Crystal & System & Method & Remark & Segregation energy to the free surface, referenced to a substitutional solute in bulk Cu, most favourable site on either fracture surface (negative favours segregation) [eV] \\
\hline
Zr at the Σ9 (111)/(-1-15)[1-10] asymmetric tilt grain boundary in fcc Cu & one solute atom per 1.00 nm² & r²SCAN & not checked against measurements & -0.60 \\